Calculated properties

F-43m InAs containing 6.6×10²⁰ cm⁻³ of S_As defects (3.7% of As sites), ordered doping with neutral centers, lattice parameters constrained to undoped r2SCAN+rVV10 values, excluding spin-orbit coupling
functional: DFT-r2SCAN
remark: not checked against measurements
free electrons per dopant: 1

Sb-doped 4H-SiC (P6₃mc, 1.0×10²¹ cm⁻³, 2.08% of C sites substituted), neutral impurity under periodic boundary conditions, hexagonal-layer site surrounded by 4 Si, site-symmetry group 3m, cell held at the undoped r2SCAN lattice, without spin-orbit coupling
functional: DFT-r2SCAN
remark: not checked against measurements; another form is close in energy, and other methods may prefer it
free electrons per dopant: 1

F-43m InAs containing 2.8×10²⁰ cm⁻³ of Te_As defects (1.56% of As sites), ordered doping with neutral centers, lattice parameters constrained to undoped r2SCAN+rVV10 values, excluding spin-orbit coupling
functional: TASK on r2SCAN geometries
remark: not checked against measurements
free electrons per dopant: 1

Zr-substituted β-Ga2O3 (C2/m, Zr on Ga sites, Zr/(Zr+Ga) = 4.17 at.%, 1.6×10²¹ cm⁻³), uncharged dopants in a regular array, each next to 6 oxygen atoms, r2SCAN lattice as before doping, mirror-only site symmetry, SOC ignored
functional: HSE06 on r2SCAN geometries
remark: not checked against measurements
free electrons per dopant: 1
theoretical band gap of the pristine host: 4.149 eV

InGaZnO4 (space group R3m) doped with 3.1×10²¹ cm⁻³ Ce on 25% of the In sites, crystalline, Ga and Zn in distinct layers, ordered neutral dopants, lattice constants fixed at pristine r2SCAN values, SOC neglected
functional: TASK on r2SCAN geometries
remark: not checked against measurements; one dopant per cell can't show mixed charge states; dopant states pin the Fermi level, so the carrier count is an estimate
free electrons per dopant: 0.14

GaN (P63mc) with Ge on 2.08% of the Ga sites (9.2×10²⁰ cm⁻³), periodic array of neutral dopants, at the undoped r2SCAN lattice, no spin-orbit coupling
functional: HSE06 on r2SCAN geometries
remark: not checked against measurements
free electrons per dopant: 1
theoretical band gap of the pristine host: 3.197 eV

Cl-doped β-Ga2O3 (C2/m, 1.67% of O sites substituted, 9.5×10²⁰ cm⁻³), periodic array of neutral dopants, site beside 3 Ga (1 of them tetrahedral), at the undoped r2SCAN lattice, no spin-orbit coupling
functional: LAK on r2SCAN geometries
remark: not checked against measurements
free electrons per dopant: 1

Sb-doped 4H-SiC (P6₃mc, 1.0×10²¹ cm⁻³, 2.08% of Si sites substituted), neutral impurity under periodic boundary conditions, hexagonal-layer site surrounded by 4 C, site-symmetry group 3m, cell held at the undoped r2SCAN lattice, without spin-orbit coupling
functional: LAK on r2SCAN geometries
remark: not checked against measurements; another form is close in energy, and other methods may prefer it
free electrons per dopant: 1

InGaZnO4 (R3m) with Hf on 11.1% of the Zn sites (1.4×10²¹ cm⁻³), crystal with Ga and Zn in separate layers, periodic array of neutral dopants, at the undoped r2SCAN lattice, no spin-orbit coupling
functional: LAK on r2SCAN geometries
remark: not checked against measurements
free electrons per dopant: 2

3C-SiC (space group F-43m) doped with 1.5×10²¹ cm⁻³ Bi occupying 3.12% of the C sites, neutral dopants arranged periodically, fixed undoped r2SCAN cell, without spin-orbit interaction
functional: DFT-r2SCAN
remark: not checked against measurements
free electrons per dopant: 1

bulk Ge (Fd-3m) containing P_Ge defects at a site fraction of 0.781% (3.4×10²⁰ cm⁻³), regularly spaced neutral dopants, constrained to the pristine r2SCAN cell, no SO coupling, CBM assigned to the L point
functional: HSE06 on r2SCAN geometries
remark: not checked against measurements
free electrons per dopant: 1

ZnO (P63mc) with Nb on 6.25% of the Zn sites (2.6×10²¹ cm⁻³), periodic array of neutral dopants, at the undoped r2SCAN lattice, no spin-orbit coupling
functional: TASK on r2SCAN geometries
remark: not checked against measurements; one dopant per cell can't show mixed charge states
free electrons per dopant: 1